Calculated properties

compound & space group & case & functional & remark & combined contribution of all aluminum atoms to the net spin magnetisation [electrons] & combined contribution of all nitrogen atoms to the net spin magnetisation [electrons] & combined contribution of all oxygen atoms to the net spin magnetisation [electrons] \\
\hline
theta-Al2O3 & C2/m & N on O's site next to N on O's site, charge +1, spin 1/2, on the O site with 3 Al at a mean 1.79 Å and the O site with 3 Al at a mean 1.79 Å, about C2h symmetry & DD-PBE0 on HSE06 geometries & this charge is never the stable one & 0.12 & 0.81 & 0.08 \\